DFT results

rev-vdW-DF2 run on reaction RuF₅* + AlH₂* → RuF₄* + AlH₂F* on the Al-terminated RuAl(100) surface finished: Ru-F bond length in the transition state (breaking bond) = 2.78 angstrom, TS F···Al distance (bond formation) = 3.93 angstrom, magnitude of the TS imaginary frequency with the slab atoms held fixed = 182 cm^-1, Bader charge on the adsorbate in the transition state (net) = -4.00 e, zero-point energy contribution to the forward activation barrier = -0.04 eV
rev-vdW-DF2 run on surface reaction RuOF₄(ads) + AlH₂(ads) → RuOF₃(ads) + AlH₂F(ads) on Ru(0001) (remark: further bonds break past the saddle) finished: Ru-F bond length in the transition state (breaking bond) = 2.03 angstrom, TS F···Al distance (bond formation) = 2.52 angstrom, magnitude of the TS imaginary frequency with the slab atoms held fixed = 119 cm^-1, Bader charge on the adsorbate in the transition state (net) = -1.00 e